formula  space group  system  functional  remark  result
Co2Cu3Al3  P-6m2  using the Rh2Cu3Al3 cell parameters  PBE  -  ⟨dNN⟩ 2.453 Å; Co-site bond length averaged over the 11 nearest neighbours 2.623 Å
Nb4Co7Ge6  Im-3m  -  SevenNet-0 (machine-learned potential)  -  isotropic shear modulus μ (Hill approximation) 60.53 GPa; Hill-averaged Young's modulus 164.9 GPa; elastic tensor component C11 288.1 GPa; elastic tensor component C12 155.0 GPa; elastic tensor component C44 56.81 GPa; polycrystalline Poisson's ratio ν (Hill average) 0.362
Y2HfGeO7  Cm  -  r2SCAN  doubtful: it includes the strain energy of another functional's geometry  heat of formation -3.36 eV per atom
LiBaLaTeO6  F-43m  -  PBE  -  volume 13.1 Å3/atom
magnesium zirconate  Cm  (001) in-plane biaxial strain of -3.6%  r2SCAN  doubtful  strain energy Es 29.97 meV/atom
rutile TiO2  P42/mnm  -3% biaxial strain in the (100) plane  PBE  doubtful  lowest ω_opt(Γ) (< 0 if imaginary) 37.09 cm-1
SnHfO4  I41/a  -  PBE  doubtful  directionally averaged hole effective mass (harmonic mean) 2.084 mₑ
ordered CdS0.5Se0.5  P-6m2  (0001) plane strained biaxially by +2.4%, remaining dimensions unchanged  PBEsol+D3(BJ)  without LO-TO splitting  ω_max(Γ) 210 cm-1
orthorhombic lead chloride  -  (001) in-plane biaxial strain of +3%  PBEsol  doubtful  directionally averaged hole effective mass (harmonic mean) 4.025 mₑ
aluminum monoselenide  -  isolated sheet, uniaxial strain of +1.5% parallel to the shortest primitive vector  LDA  -  directionally averaged hole effective mass (harmonic mean) 0.722 mₑ; strain energy Es 1.435 meV/atom; uniaxial stress as force per unit width (positive for tension) 0.641 N/m
PtSe2  -  sheet, +3% biaxial strain in its plane  PBEsol  -  E_vac − E_VBM 5.66 eV
MoFeSn  P63/mmc  (0001) plane strained biaxially by -3%, remaining dimensions unchanged  PBEsol  -  calculated energy band gap 0.00 eV